Computed values

DFT-r2SCAN gives TiMnV4Mo2 (space group Pmmn) (2:2 superlattice) a mean distance from Mn to its 14 nearest neighbours of 2.756 Å.